- Ru4Ge3Si [R3], -1% biaxial strain in the (0001) plane: PBE strain perpendicular to the (0001) plane 0.612 %
- Sn2WZrS4 [P-6m2, no. 187], (0001)-plane biaxial strain: +2.25%: rev-vdW-DF2 strain perpendicular to the (0001) plane -1.066 %
- WMo3S7Se [P3m1], +1% biaxial strain in the (0001) plane: PBE+D3(BJ) strain perpendicular to the (0001) plane -0.340 %
- 3R-RhCuO2, (0001)-plane biaxial strain: +3.6%: PBE strain perpendicular to the (0001) plane -2.635 %
- LuLaO3 [P3m1, no. 156], (0001)-plane biaxial strain: +0.75%: PBEsol strain perpendicular to the (0001) plane -0.860 %
- SiO2 [P6_222, no. 180], (0001)-plane biaxial strain: -3%: PBEsol strain perpendicular to the (0001) plane 3.473 %
- Mo3TiCN3 [P3m1, no. 156], (0001)-plane biaxial strain: +1.6%: r2SCAN strain perpendicular to the (0001) plane -0.727 %
- VSeTe [P-6m2, no. 187], (0001)-plane biaxial strain: -1.2%: rev-vdW-DF2 strain perpendicular to the (0001) plane 1.367 %